First-principles data

[AM05+U] Cd4ZnMgO6 [#8] (remark: doubtful: it includes the strain energy of another functional's geometry): excess enthalpy over a mechanical mixture of Cm MgZn5O6 and Cm MgCd5O6 = 8.613 meV/atom